HCl-covered AlN(10-10) (9.7 HCl/nm², initially bare), simulation cell with a 0.93 nm² cross-section parallel to the surface / r2SCAN+rVV10 (remark: a rebuilt layer, which a real surface needn't reach; from a provisional projection) / mean Cl-Al ICOHP for added Cl bonded to 1 Al: -6.60 eV / mean BO(Cl–Al) by ICOBI, added Cl bonded to 1 Al: 0.80